DFT-HSE06 predicts that a W-site Nb next to a S-site F in an unsupported 2H-WS2 monolayer (remark: not checked against measurements) has an association energy (neutral defects, positive means attraction) of 1.94 eV.

r²SCAN+rVV10 gives a vacancy of In beside an adatom of H in free-standing monolayer InSe (remark: not checked against measurements) an association energy (neutral defects, positive means attraction) of 2.48 eV.